DFT results

D019 MoIr3 by GGA-PBEsol (remark: doubtful) → density of states within about 0.2 eV of the Fermi energy 0.669 states/eV per atom
LaCuAl (space group P-62m, No. 189) by HSE → density of states within about 0.2 eV of the Fermi energy 0.495 states/eV per atom
Mg4Co (space group I4/m, No. 87) by HSE (remark: without LO-TO splitting) → maximum zone-center phonon frequency (no LO-TO splitting) 302 cm⁻¹
antiperovskite Ca3SnO (space group Pm-3m, No. 221), (110) biaxial strain, ε = +1.5% by HSE → crystal density 3.671 g/cm3, mean NN distance 2.625 Å, shortest Sn–neighbor distance in the first coordination shell 3.396 Å, longest center-to-vertex distance in the Sn coordination polyhedron 3.465 Å, strain along the (110) plane normal -0.513 %
NbTa2Mo3 (space group Amm2, No. 38) by GGA-PBEsol → E_form -0.11 eV atom⁻¹
In2Te (space group R-3m, No. 166), under 2 GPa pressure by GGA-PBEsol → atomic volume 28.0 Å3/atom
NiAs-type aluminum phosphide, under 8 GPa pressure by GFN1-xTB (tight binding) → lowest optical phonon frequency at Γ (imaginary shown as negative) 189.0 cm⁻¹
Cu2GaBTe4 (space group I-4, No. 82), ε_[100] = -1%, uniaxial by r2SCAN+D4 → strain energy per atom 0.493 meV per atom, stress along the uniaxial loading direction (positive for tension) -0.643 GPa
Zr2WSi6 (space group C222, No. 21) by GGA-PBEsol → E_form -0.56 eV atom⁻¹
Ca2AuIn3 (space group Cm, No. 8) by GGA-PBEsol → speed of sound (longitudinal, polycrystalline) 3.570 km s⁻¹, vt (polycrystal) 1.955 km s⁻¹, θD from elastic constants 222.6 K
ordered In1.5Al0.5P (space group Ibam, No. 72) by HLE17 → density of states within about 0.4 eV of the Fermi energy 0.279 states/eV per atom
Ti2TaGe6 (space group C222, No. 21) by AM05 → atomic volume 15.6 Å3/atom